Calculated properties

r²SCAN run on Ge in Fd-3m, sheared along [100] on (001), cell otherwise free to relax finished: lowest Christoffel eigenvalue ρv² over all propagation directions at 21% shear strain = 17.4 GPa
r²SCAN run on RuAl in Pm-3m, in shear on (123) along [11-1], other stresses relaxed (remark: run without spin, though a magnetic state lies lower at the highest stress; past the first instability in r2SCAN) finished: lowest Christoffel eigenvalue ρv² over all propagation directions at 21% shear strain = 30.2 GPa, lowest Christoffel eigenvalue ρv² over all propagation directions at 24.5% shear strain = 10.3 GPa